First-principles data

HSE06 run on sarcopside-type ferrous phosphate finished: calculated direct band gap = 3.95 eV, density = 3.90 g cm⁻³, decomposition energy (negative if stable) = -31 meV per atom; vs expt.: density = 3.94 g/cm³ (sarcopside, calculated from X-ray cell)
r²SCAN run on intermetallic Ba6RhPt2 (Pnnm), (100) slab finished: workfunction = 2.2 eV
r2SCAN+rVV10 run on zinc phosphorus trisulfide (R-3), (0001) slab finished: surface formation energy = 0.1 J m-2
r²SCAN run on lithium antimonate (R-3) finished: density = 5.18 g cm⁻³, decomposition energy (negative if stable) = 30 meV per atom, E_coh = 4.35 eV atom⁻¹
r²SCAN run on scandium aluminum nitride (Sc9Al3N2) (P-3m1) (remark: the magnetic order is undecided) finished: net magnetization = 0.1 μB per atom
r²SCAN run on NbGaGe (Fdd2), (100) surface finished: workfunction = 3.8 eV
r²SCAN run on CuAl2-type iron digermanide, (101) slab finished: workfunction = 4.5 eV
r2SCAN+U run on Zn7Ni8SnO16 (R-3m) finished: enthalpy of formation = -1.3 eV atom⁻¹
HSE06 run on Bi2GeTe4 (R-3m) finished: calculated direct band gap = 1.09 eV, calculated band-gap energy (incl. SOC) = 0.10 eV; vs expt.: band gap = 0.18 eV
HSEsol run on Sn3GeO5 (P2_1) finished: enthalpy of formation = -1.4 eV atom⁻¹
HSE06 run on samarium indium sulfide (SmInS3) (Pmc2_1) finished: density = 5.17 g cm⁻³, decomposition energy (negative if stable) = 11 meV per atom; vs expt.: SmInS3 (orthorhombic, Pbam): density = 5.04 g/cm³ (X-ray density)
r²SCAN run on scandium nickel silicide (Sc6Ni16Si7) (Fm-3m) (remark: the magnetic order is undecided) finished: net magnetization = 0.0 μB per atom